Within TASK, O-deficient site (V_O) with added S close to the a-Al₂O₃/a-InGaZnO₄ interface (0.7 Å deep in a-InGaZnO₄, measured from interface 2) (remark: one site in one model; the passivant doesn't stay bonded at the defect; includes a wider rearrangement of the stack; an unsure charge correction; its depth differs with its charge; the same calculation in HSE06 missed its lab check) is found to have a (+6/0) charge transition level above the VBM of amorphous InGaZnO₄ of 1.24 eV.
the reaction Si(OH)₃(OC(O)(CH₃)) + H₂O = CH₃COOH + Si(OH)₄ (aqueous, as written) (un-ionized molecules at 1 M in pure water, without explicit solvation) was studied in LC-ωPBE-D3(BJ)/SMD//B3LYP-D4 (remark: checked against only a few measurements), where its change in Gibbs energy on reaction at 25 °C equals -24.1 kJ mol⁻¹.
interstitial O in amorphous In-Zn oxide (In:Zn = 1:2) (at a site where it rests at charge 0 as a peroxide ion, with O bonded to Zn at 1.97 Å, Zn at 2.08 Å, and O bonded to In at 2.13 Å, In at 2.23 Å, Zn at 2.42 Å) was studied in r2SCAN (remark: a learned potential made the glass; not checked against measurements, and a related check on crystals missed; a single hole may be bound too weakly; one site in one model; includes a lasting rearrangement of the glass), where its (-/2-) charge transition level below the CBM equals 0.60 eV and its (-/2-) charge transition level above the VBM equals 0.36 eV.
perovskite SrTiO3 with 1 In for Ti and 1 Nb for Ti in 8 formula units (lowest arrangement found, stress-free, space group P1, pseudocubic axes a ≤ b ≤ c, single domain at 0 K and fixed strain) was studied in LDA (remark: the same calculation in r2SCAN+rVV10 missed its lab check; a very soft mode makes the permittivity uncertain along one axis; functionals disagree over twofold along one direction; the cell is polar, so this may be a frozen ferroelectric's response; omits the quantum motion that keeps real SrTiO3 non-polar), where its mean static relative permittivity equals 540, its static relative permittivity along the a axis equals 82.7, its ε_b(0) equals 700 and its static dielectric constant along c equals 830.
Within LDA on r2SCAN+rVV10 geometries, a free-standing (1̄11) slab of monoclinic (P21/c) ZrO₂ with 6 cation layers (bare slab, 2 Nd_Zr + 1 V_O per 44 Å² cell, Nd in the 2nd cation layer) (remark: not checked against measurements; includes a move of the O vacancy to the surface) is found to have a solution energy of Nd taking up hexagonal Nd₂O₃ and giving off monoclinic ZrO₂ of 0.118 eV per Nd and a vacuum-level step change ΔΔE_vac (doped minus undoped, dopant side minus opposite side) of -0.17 eV.
gaseous Si(vinyl)4 (name: tetravinylsilane) was studied in binary-encounter-Bethe (BEB) theory on G0W0 levels//ωB97X-D3(BJ) (remark: this method missed its lab check), where its total electron ionization (EI) cross-section maximum equals 24.6 Å².
Within HSE06 on r2SCAN geometries, a Ga atom (bonded to 5 O; 3.69 Å from the defect) at interstitial H (charge -1; as H on metal; nearest metals Zn at 1.7 Å, Zn at 1.7 Å, Zn at 2.6 Å, Ga at 2.7 Å and Zn at 2.7 Å) in gallium zinc oxide (amorphous, 1 Ga per 2 Zn) (remark: such values missed their lab check; a learned potential made the glass; usually not the lowest form at this charge) is found to have a C_Q (e²qQ/h) of ⁷¹Ga of -24.3 MHz.
the acid-hydrolysis transition state for the Sc-O bond of Sc(OH)F(H₂O)-OSc(OH)₂(H₂O) (Sc₂O₃ cluster) with H₃O⁺ in water (3 further explicit waters, etchant at 1 mol/L, hydrolysis; at this point: Sc-O breaks) was studied in B3LYP-D4/C-PCM, where its magnitude of the imaginary wavenumber equals 84 cm^-1.
The band of the O-H stretch of hydrogen-bonded OH bonded to two Hf (the higher in wavenumber of 2 such; one mode per cell) at the reacting site before the step O-H* + O-HfCl3* → (O)2HfCl2* + HCl (earlier: HfCl4 binds at O-H and loses Cl as HCl; one surface proton had also moved) on hydroxylated monoclinic HfO2(001), with 7.6 bridging OH per nm² (1.1 nm² cell) was studied in rev-vdW-DF2, where its average length of the stretching bonds equals 0.987 Å.
An O atom (neighbours Ga at 1.87 Å (which has 4 O), Ga at 1.88 Å (4 O), Zn at 1.99 Å (4 O)) in gallium zinc oxide (amorphous, 1 Ga per 1 Zn) (non-defective cell, melt-quench realization 6, spectrum broadened by 1 eV, photon energies calibrated using the experimental ZnO peak) was studied in r2SCAN with a full core hole (remark: not checked against measurements; a learned potential made the glass), where its X-ray absorption cross-section σ at O K-edge peak 1 of 2 equals 1.12 Mb and its O K-edge XANES peak height (absolute cross section, 2nd of 2 peaks) equals 1.01 Mb.
the gas-phase oxidative addition NiCl2 + SiH2Cl2 → Ni(SiH2Cl)Cl3 was studied in PBE0-D3(BJ) on a saddle from the learned potential OrbMol-v2 (remark: not checked against measurements; DFT didn't confirm this saddle), where its E(TS) − E(separated reactants), triplet path equals 187.7 kJ mol⁻¹ and its transition-state electronic energy relative to the separated reactants (quintet path) equals 394.9 kJ/mol.
Within PBEsol ΔSCF on r2SCAN geometries, Al on C's site next to a vacancy of C in C (space group Fd-3m) (charge +1, atom: C with 4 C at 1.51 to 1.55 Å, 2.7 Å from the defect) (remark: such values missed their lab check; one k-point can split like atoms by about 0.3 eV; less sure, as charge may have moved towards the hole) is found to have a change in carbon 1s binding energy from its perfect-crystal value of 0.54 eV.
the aqueous Si(OH)₂F-CH₂SiH₃ + NH₂O⁻ reaction (Si-C bond broken, SiC or SiCO cluster model) (1 M etchant, 3 more waters treated explicitly, associative channel) was studied in ωB97M-V/C-PCM//B3LYP-D4 (remark: this method missed its lab check), where its free energy of the pre-reaction complex with respect to the isolated reactants at 25 °C equals -41.5 kJ mol⁻¹, its ΔG_TS1 vs. isolated reactants (Si–O bond making plus 2 H transfers, T = 25 °C) equals 26.8 kJ mol⁻¹, its ΔG(INT1, adduct) at 25 °C relative to separated reactants equals -22.0 kJ mol⁻¹, its Gibbs free energy of TS2 (Si–O bond formation) relative to the separated reactants at 25 °C equals 50.2 kJ mol⁻¹, its relative Gibbs energy of the adduct INT2 (25 °C, separated reactants as zero) equals 37.1 kJ mol⁻¹ and its third-transition-state Gibbs energy measured from the separated reactants, for breaking of the Si-C bond and transfer of H, 25 °C equals 100.7 kJ mol⁻¹.
Au on Si's site next to interstitial Na in diamond cubic Si (space group Fd-3m) (charge +1, spin 1/2, about Cs symmetry, nucleus: Si with 4 Si at 2.35 to 2.44 Å and 1 Na at 2.79 Å, 4.55 Å from the atom with the most spin, mean of 2 alike) was studied in HSE06 (remark: the ground state is unsure; the isotropic part lacks core polarization), where its smallest-magnitude principal value of the ²⁹Si hyperfine tensor equals -7.66 MHz, its ²⁹Si A-tensor principal component of second-largest magnitude equals -7.80 MHz and its largest-magnitude principal value of the ²⁹Si hyperfine tensor equals -16.2 MHz.
A C atom (bonded to 3 H and C; C-C 1.54 Å; one of 3 alike) of intact adsorbed W(NtBu)2(NMe2)2 on bare β-Si3N4(0001) (coverage 0.67 per nm²) was studied in r2SCAN ΔSCF on r2SCAN+rVV10 geometries (remark: not checked against measurements; the surface is metastable, as it has a lower form; partly dissociated, with a bond stretched by over 18%), where its core-level C 1s binding-energy shift (relative to C bonded to 3 H and C in gaseous W(NtBu)2(NMe2)2) equals 1.14 eV, its initial-state part of the C 1s shift (relative to C bonded to 3 H and C in gaseous W(NtBu)2(NMe2)2) equals 2.06 eV and its final-state (screening) part of the C 1s shift (relative to C bonded to 3 H and C in gaseous W(NtBu)2(NMe2)2) equals -0.92 eV.
Within RPBE on r2SCAN+rVV10 geometries, one Zr atom on free-standing monolayer 1H-MoTe2 with O in place of one Te of the upper face (remark: not checked against measurements; assumes that the spin changes freely; at its deepest site the atom has taken the place of one Mo, which it pushed off) is found to have a trans-sheet penetration energy barrier measured from the deepest adsorption or binding site of 3.86 eV.
a bilayer of GaSe-type GaInSe2 (Se-In-Ga-Se from the bottom) on SnSe2 in AbC BaaB stacking (stacking written from the bottom layer up, anion sites capitalized, lattice mismatch fully accommodated by strain) was studied in rev-vdW-DF2 (remark: not checked against measurements), where its potential step (top vacuum minus bottom vacuum) equals 247.8 mV, its interlayer shear frequency ω_S in the rigid-layer model equals 13.1 cm^-1 and its interlayer breathing frequency ω_LB in the rigid-layer model equals 24.4 cm^-1.
Within r2SCAN, a vanadium dopant on a Ga site in beta-gallia (space group C2/m) (octahedrally coordinated Ga site, q = +2) is found to have an off-center displacement of V of 0.12 Å.
A surface Zn atom (bonded to 2 F and O, and to Cl of the adsorbate; 0.1 Å below the adsorbate-free surface's top heavy atom; one of 2 alike) beside reacted SiHCl3 (split into Cl2HSi (on O) and Cl (on Zn)) on fluorinated wurtzite-phase ZnO(101̄0) carrying 11.9 F/nm² (surface concentration Γ = 0.75 nm⁻²) was studied in r2SCAN ΔSCF on r2SCAN+rVV10 geometries (remark: its lab check passed, but had no case like this; the surface is metastable, as it has a lower form; other products may be lower), where its ΔBE(Zn 2p3/2) vs. the substrate peak equals 0.84 eV, its initial-state component of the Zn 2p3/2 binding energy shift with respect to the substrate line equals 0.09 eV and its final-state (screening) contribution to the Zn 2p3/2 binding energy shift from the substrate line equals 0.75 eV.
a free-standing (1̄11) slab of monoclinic (P21/c) Hf₀.₅Zr₀.₅O₂ with 8 cation layers (alternately stacked Hf and Zr planes, 2 F replacing one O at a coverage of 4 substitution(s) per 44 Å² cell on each face) was studied in r2SCAN+rVV10 (remark: not checked against measurements), where its interlayer separation Δz between cation planes 1 and 2 (plane 1 at the surface, two-face average) equals 3.305 Å, its interlayer separation Δz between cation planes 2 and 3 (plane 1 at the surface, two-face average) equals 3.150 Å, its interlayer separation Δz between cation planes 3 and 4 (plane 1 at the surface, two-face average) equals 3.151 Å and its interlayer separation Δz between cation planes 4 and 5 (plane 1 at the surface, two-face average) equals 3.148 Å.
Within r2SCAN, an ordered alloy with iridium at a site fraction x = 1/16 on the ruthenium sublattice of elemental ruthenium (space group P6₃/mmc) (Ru₁₅Ir (P6̄m2), uncharged cell, stretched in the [0001] direction with all other strains free to relax) is found to have a σ_true (tension, ε = 11%) of 44.2 GPa, a σ_true (tension, ε = 12.5%) of 43.7 GPa and a σ_true (tension, ε = 15%) of 42.1 GPa.
Within transition-state theory on rev-vdW-DF2//r2SCAN+rVV10, the reaction O-BEt2* + NH3 → O-BEt(NH2)* + C2H6 (co-reactant's ligand exchange; following O-H* + BEt3 → O-BEt2* + C2H6; the grafted B is bonded to one O of the surface) on (101)-oriented alpha-cristobalite SiO₂ with a silanol number of 4.9 OH/nm2 (all single silanols) (periodic cell with a 1.63 nm² cross section) (remark: r2SCAN+rVV10 missed its lab check on barriers) is found to have a decadic logarithm of the unimolecular rate constant (s⁻¹) for reaction of the adsorbed complex at 300 °C of 0.5 and a decadic logarithm of the unimolecular rate constant (s⁻¹) for reaction of the adsorbed complex at 400 °C of 2.2.
Within ωB97X-D3(BJ), the transition state of the gas-phase protolysis Ti(CH3)2Cp2 + N2H4 → Ti(NH2NH)(CH3)Cp2 + CH4 (singlet path) is found to have a magnitude of the imaginary wavenumber of 1548 cm^-1, an additional inter-reactant Ti–H bond distance of 2.15 Å, an order of the additional titanium-hydrogen bond between the two reacting species from Mayer analysis of 0.16 and a Hirshfeld partial charge summed over the first reactant's atoms of 0.01 e.
The reaction Si-CH3 + H2S → Si-SH + CH4 of one molecule with one Si-CH3 bond in amorphous SiC:H with a hydrogen content of 42 at.% (simulation cell Si₄₀C₄₄H₆₀) (one 1.88-Å bond chosen as typical, the Si under attack bonded to 4 C, the departing C to 3 H and 1 Si at 106°, 108° and 120° to that bond, before the molecule approaches) was studied in r2SCAN+rVV10 (remark: the glass is a bond-switching model), where its Bader atomic charge Q of the attacked silicon centre equals 2.78 e and its Bader charge of the leaving carbon equals -0.73 e.
Within HSE06, a C vacancy near the interface of SiO2 on 4H-SiC(1-100) (0.2 Å into the 4H-SiC from interface 1, at a site bonded to 1 O + 3 Si) (remark: one site in one model; one charge is only metastable; the defect moves or rebonds away from this site; its rebonding leaves an atom further out short of a bond; not converged with the cell's size; this method missed its lab check) is found to have a (-1/-2) charge transition level above the VBM of amorphous SiO₂ of 5.90 eV and a separation between the amorphous SiO₂ conduction-band edge and the -1/-2 trap level, E_C − E_t of 1.57 eV.
An ordered monolayer of the thiol C11H24S (R-SH → RS* + ½ H2, R = undecyl) on unmodified iridium (111) (4.49 × 10¹⁴ molecules/cm², 2 per cell) was studied in rev-vdW-DF2 (remark: this kind of calculation missed its lab check; such changes were mostly too negative), where its Φ_coated − Φ_uncoated equals -2.09 eV.
Within r2SCAN+rVV10, rock salt GaN with Ca on 25% of the cation sites and Ge on 25% of the cation sites (stress-free, one quasi-random Ga24Ca12Ge12N48 cell) is found to have an average Bader charge of Ga of 1.62 e, an average Bader charge of Ge of 2.00 e, an average Bader charge of Ca of 1.46 e and an average Bader charge of N of -1.67 e.
an N vacancy close to the SiO₂/GaN interface for the two polar orientations of GaN (5.9 Å inside GaN from its N-polar (0001̄) interface with SiO₂ (interface 2), bonded to 4 Ga) was studied in r2SCAN (remark: one site in one model; not converged with the cell's size; the same calculation in HSE06 missed its lab check), where its U_eff = E(q+1) + E(q−1) − 2E(q) at q = +2 equals -0.04 eV.
Within RPBE on r2SCAN+rVV10 geometries, one rhenium atom on an unsupported InSe monolayer with one selenium vacancy on the upper side (remark: not checked against measurements; a trap on the path costs more to leave; from below, a trap on the path costs more to leave; assumes that the spin changes freely; leaving the opening costs more) is found to have a top-to-bottom penetration barrier (E_b) from the as-landed adsorbed state of 0.72 eV and an E_a for penetration of the sheet from below, from the landing site of 0.94 eV.
The reaction C2H2(g) → C2H2* (addition to dangling bonds; one C atom bonds to each site) at two top atoms that face each other across a trough (bare Ge and bare Ge) on Si(110) surface with its remaining dangling bonds terminated by H (1.25 nm² slab cell) was studied in r2SCAN+rVV10, where its change in activation energy on including ZPE, with the adsorbed state as the initial state equals -0.02 eV, its zero-point correction to E_TS, with the separated reactants as the zero of energy equals -0.01 eV, its zero-point energy correction to the adsorption energy before reaction equals 0.01 eV and its change in the product's energy relative to the separated reactants on including ZPE equals 0.13 eV.
A surface Ti atom (bonded to 5 O, and to C of the adsorbate; 1.5 Å below the adsorbate-free surface's top heavy atom) beside intact adsorbed 1,3-dimethylimidazol-2-ylidene on hydroxylated anatase TiO2(001), with 4.7 terminal OH per nm² (coverage 0.78 per nm²) was studied in r2SCAN ΔSCF on r2SCAN+rVV10 geometries (remark: the real surface's full reconstruction is left out; its calibration, in a metal, may not carry over; at best metastable, as a reacted form is lower; less sure for a transition metal in a compound), where its Ti 2p3/2 BE (vs. E_vac of the adsorbate-free surface, one-point calibration to experiment) equals 463.32 eV.
one adsorbed Al atom at an A-type step (square microfacet) of Al(111) with an alternating Al–Cu step edge was studied in transition-state theory on PBEsol with r2SCAN+rVV10's prefactor (remark: the same calculation in r2SCAN+rVV10 missed its lab check on barriers; the added element's arrangement is assumed; the prefactor is assumed, and may be tenfold off; only a scale, as the barrier is under 3 kT), where its Γ_ex per path for step descent at 25 °C equals 3.4e+12 s⁻¹, its Γ_ex per path for step descent at 100 °C equals 3.4e+12 s⁻¹, its Γ_ex per path for step descent at 250 °C equals 3.4e+12 s⁻¹ and its Γ_ex per path for step descent at 400 °C equals 3.4e+12 s⁻¹.